compound & space group & method & electron band mass [m_0] \\
\hline
MnO₆Sr₂Ti & Fm3̄m & r2SCAN+U & 0.50 \\
Ba₂Bi₂Ca & Cmc2₁ & r2SCAN+rVV10 & 0.39 \\
BBrCa₂N₂ & R3̄m & DFT-r2SCAN & 0.43 \\
C₆H₁₁ClNO₂Rh & P1̄ & r2SCAN+rVV10 & 7.50 \\
O₃SrTe & R3̄ & r2SCAN+rVV10 & 1.70 \\
Co₃MnO₁₆P₄ & Pm & r2SCAN+U & 4.90 \\
PbB12H12 & P31c & DFT-r2SCAN & 1.40 \\
GeIn₂Te & I4̄2d & r2SCAN+rVV10 & 0.03 \\
BiCs₃Pm₂Se₆ & C2/m & r2SCAN+rVV10 & 0.61 \\
CrP2O8 & C2/c & DFT-r2SCAN & 4.30 \\
C₈H₁₀ClN₃O & P1̄ & r2SCAN+rVV10 & 6.00 \\
NdRbSe₄Si & P2₁/m & r2SCAN+rVV10 & 0.93 \\